formula & case & method & remark & Bader charge of O (with the core hole, counting its charge) [e] & adsorbate's gain of Bader electrons with the core hole (which overstates the charge transfer) \\
\hline
bare monoclinic HfO2(001) & O atom (bonded to C, and to Hf of the surface) of intact adsorbed CoCp(CO)2, coverage 0.95 per nm² & r2SCAN on r2SCAN+rVV10 geometries & the surface is metastable, as it has a lower form; a bond of the surface opens; less sure, as electrons probably drifted into a level that the hole pulls down & -0.75 & 0.33 \\